First-principles data

crystal; system; method; remark; quadrupole coupling C_Q of ¹⁷O [MHz]
InGaZnO4 quenched into the amorphous state at 270 K ps⁻¹; O atom (bonded to 1 In, 1 Ga and 2 Zn at 1.84 to 2.17 Å), melt-quench model no. 2, without defects; LAK on r²SCAN geometries; "such values missed their lab check; a learned potential made the glass"; -2.27